{"formula": "YCuSe₂", "sg": "P3m1", "xc": "r2SCAN", "splitting of the top two valence bands [eV]": 0.00}